Simulation summary

Crystal & Space group & Case & observed & Method & Remark & Result \\
\hline
ε1-copper germanide & - & - & - & BEEF-vdW & - & N(E) within ~0.2 eV of E_F 0.272 states/eV per atom \\
hexagonal SrPdP & No. 194 & - & - & PBEsol & - & N(E) within ~0.2 eV of E_F 0.590 states/eV per atom; VRH shear modulus G 36.71 GPa; VRH Young's modulus 96.01 GPa; elastic stiffness constant C11 164.4 GPa; elastic stiffness constant C12 95.13 GPa; elastic stiffness constant C13 41.05 GPa \\
rhombohedral La2PdCuO6 & No. 148 & ε_biax = +3% in the (0001) plane & - & r2SCAN & - & N(E) within ~0.2 eV of E_F 0.454 states/eV per atom; E(ε) − E(0) 18.32 meV per atom; average of the two in-plane principal stresses (tension taken as positive) 8.051 GPa \\
tetragonal TiRh & - & ε_biax = -1% in the (001) plane & - & HSEsol & - & N(E) within ~0.2 eV of E_F 0.734 states/eV per atom; average v_F 5.755 10⁵ m/s \\
monoclinic Fe3CoNi4 & No. 12 & - & - & PBEsol & doubtful & N(E) within ~0.2 eV of E_F 0.664 states/eV per atom; spin polarisation in the vicinity of the Fermi level -44.20 % \\
TiNi2Al5 & I4/mmm & - & - & r2SCAN & - & N(E) within ~0.2 eV of E_F 0.291 states/eV per atom \\
MnIrCoAl & P4/nmm & +2.4% uniaxial strain along [001] & - & PBEsol & - & N(E) within ~0.2 eV of E_F 0.657 states/eV per atom; spin polarisation in the vicinity of the Fermi level 84.53 %; highest spin moment of any atom 3.006 Bohr magnetons; orbital part of the moment on the most strongly magnetic element 0.050 Bohr magnetons; E(ε) − E(0) 3.394 meV per atom; uniaxial tensile stress (negative in compression) 3.648 GPa \\
B2 TaRu & No. 221 & 4.5 GPa & - & r2SCAN & - & N(E) within ~0.2 eV of E_F 1.482 states/eV per atom; average v_F 3.561 10⁵ m/s \\
tetragonal Ti8Rh & No. 139 & 12 GPa & - & SOGGA11 & - & N(E) within ~0.2 eV of E_F 1.745 states/eV per atom \\
L12 Ni3Fe & No. 221 & ε_biax = +4.5% in the (111) plane & unstrained Ni3Fe (Pm-3m): ordered moment = 3 μB (for Fe, ordered alloy, approximate value, neutron scattering) & rMS-RPBEl & - & N(E) within ~0.2 eV of E_F 0.657 states/eV per atom; spin polarisation in the vicinity of the Fermi level -55.07 %; highest spin moment of any atom 3.126 Bohr magnetons; E(ε) − E(0) 50.68 meV per atom; average of the two in-plane principal stresses (tension taken as positive) 15.38 GPa \\
orthorhombic Sr2Ga2Bi & No. 65 & - & - & r2SCAN+SOC & - & N(E) within ~0.2 eV of E_F 0.495 states/eV per atom \\
Fe2NiZnC & P4/mmm & on the lattice of Fe2NiZnN & - & AM05 & - & N(E) within ~0.2 eV of E_F 0.822 states/eV per atom; spin polarisation in the vicinity of the Fermi level -30.10 %; highest spin moment of any atom 1.268 Bohr magnetons \\